First-principles data

Calculations on an osmium substitutional on hafnium in monoclinic HfO₂ (charge +3, spin 1/2, about C1 symmetry, nucleus: O with 1 Os at 1.96 Å and 2 Hf at 2.14 to 2.16 Å, 1.96 Å from the atom with the most spin) with DD-PBE0 on HSE06 geometries yield a ¹⁷O isotropic hyperfine coupling constant of -1.39 MHz, an electron–nuclear dipolar coupling constant T for ¹⁷O (A∥ = A_iso + 2T) of -6.07 MHz, a quadrupolar coupling constant χ of oxygen-17 of -6.98 MHz and an atomic spin population (Voronoi partitioning) of 0.022 electrons.
With HSE06, we obtain for Ga on Al's site next to a vacancy of Al in θ-Al2O3 [C2/m] (charge -2, spin 1/2, on the Al site with 4 O at a mean 1.77 Å and the Al site with 4 O at a mean 1.77 Å, about C1 symmetry, nucleus: O with 4 Al at 1.80 to 2.04 Å, 2.6 Å from the atom with the most spin) a ¹⁷O isotropic hyperfine coupling constant of -7.43 MHz, an electron–nuclear dipolar coupling constant T for ¹⁷O (A∥ = A_iso + 2T) of -5.95 MHz, a quadrupolar coupling constant χ of oxygen-17 of -0.95 MHz, a quadrupolar asymmetry parameter η_Q of 0.56, an atomic spin population (Voronoi partitioning) of 0.031 electrons and a s-orbital spin population in the atom's PAW sphere of 0.001 electrons.